Simulation summary

We ran r2SCAN+U on NpSc₂MnO₈ in Cmmm, orthorhombic and found that its average volume per atom is 11.8 Å^3/atom.
When Ga₁₂PdSc₄ in Im-3m, cubic is calculated with r²SCAN, the shear elastic modulus is 53.4 GPa, the modulus of elasticity is 135 GPa, the Poisson ratio is 0.26, the crystal density is 6.45 g/cm^3, the hydrostatic bulk modulus is 94.1 GPa and the universal elastic anisotropy index is 0.01.
We ran r²SCAN on Zn₂PtCr in Fm-3m, cubic and found that its real dielectric function ε1(633 nm) is -2.2 and its imaginary dielectric function ε2(633 nm) is 19.
When InAu₄Sc₅ in P4/mmm, tetragonal is calculated with r²SCAN, the plasma energy is 4.61 eV, the r.m.s. Fermi speed is 5.01 ×10⁵ m/s, the ρλ is 12.4 ×10⁻¹⁶ Ω m², the lowest free-carrier plasma energy is 4.10 eV, the highest plasma frequency ωp in any direction is 4.85 eV and the ρλ product along the best axis is 11.5 ×10⁻¹⁶ Ω m².
We ran r²SCAN on IrCr₂C in P6₃/mmc, hexagonal and found that its N(EF) with SOC is 0.66 per eV per atom and its spin-orbit-corrected cohesive energy E_coh is 5.31 eV per atom.
We ran r2SCAN shifted to the HSE06 gap on TaCuSr₂O₆ in Fm-3m, cubic and found that its direct contribution to the absorption coefficient at 589 nm is 0.00 per μm and its ideal solar cell efficiency η (thickness L = 0.5 μm, direct absorption) is 11.4 %.
When YCaAsSe in R3m, rhombohedral is calculated with r2SCAN+rVV10, the shear elastic modulus is 45.1 GPa, the modulus of elasticity is 109 GPa, the Poisson ratio is 0.22, the crystal density is 4.63 g/cm^3, the hydrostatic bulk modulus is 64.0 GPa and the universal elastic anisotropy index is 0.29.
We ran r²SCAN on HfPd14Zn in P4/mmm and found that its plasma energy is 4.20 eV, its r.m.s. Fermi speed is 3.54 ×10⁵ m/s, its ρλ is 11.8 ×10⁻¹⁶ Ω m², its lowest free-carrier plasma energy is 3.79 eV, its highest plasma frequency ωp in any direction is 4.39 eV and its ρλ product along the best axis is 11.1 ×10⁻¹⁶ Ω m².
We ran r²SCAN on RuLiNaCl₆ in P-31c, trigonal and found that its magnetic moment is 0.00 μ_B/atom.
We ran r2SCAN+rVV10 on C₂₈H₃₂N₂Si₂ in P-1, triclinic and found that its E_above_hull is 214 meV/atom, its E_coh per atom is 4.87 eV per atom and its crystal density is 1.21 g/cm^3.
When Ga₅Ag₃Ba₂ in P-4m2, tetragonal is calculated with r²SCAN, the plasma energy is 4.45 eV, the r.m.s. Fermi speed is 6.57 ×10⁵ m/s, the ρλ is 17.2 ×10⁻¹⁶ Ω m², the lowest free-carrier plasma energy is 2.67 eV, the highest plasma frequency ωp in any direction is 5.11 eV and the ρλ product along the best axis is 13.2 ×10⁻¹⁶ Ω m².
We ran r²SCAN on Ir₆Ti₅Mg in Immm, orthorhombic and found that its volume-normalized absorption cross section of a small nanosphere in water (400–700 nm) is 8.4 μm²/μm³ and its volume-normalized absorption cross section of a small nanosphere in water (700–1350 nm) is 4.1 μm²/μm³.